First-principles data

Ti2CrNaO6 in #65 by r²SCAN+U => formation energy -2.7 eV atom⁻¹